DFT results

compound, space group, case, theory, remark, result
Sc₃Ir₂Cd₃, "P6̄2m, no. 189", -, DFT (LDA), -, D(E) averaged from about 0.2 eV below to about 0.2 eV above EF 0.679 states/eV per atom
K2PdO2, Cmc21, -, revTPSS, -, direction-averaged hole mass mh (harmonic mean) 2.546 m_e
Y6P2SbAs3, Cm, -, DFT (r2SCAN), -, calculated bandgap energy 0.00 eV
Ru2Ir9Co, P4/mmm, at 1.5 GPa, SCAN+rVV10, -, net spin moment 0.17 μ_B/atom
MgV₂O₂F₈, "C2/m, no. 12", at a pressure of 1 GPa, HSE06+D3, -, cell volume per atom 13.7 Å3/atom
In₆AlSb₃As₄, "R3m, no. 160", -, DFT (r2SCAN), doubtful, D(E) averaged from about 0.4 eV below to about 0.4 eV above EF 0.466 states/eV per atom
CrCo, "R3̄m, no. 166", -, DFT (r2SCAN), -, cell volume per atom 10.6 Å3/atom
USbAsO6, -, "sheet, +2% biaxial strain in its plane", hybrid DFT (HSE06), -, calculated minimum direct energy gap 3.719 eV; E(ε) − E(0) 4.476 meV atom⁻¹; avg. in-plane σ2D (tension > 0) 1.130 N/m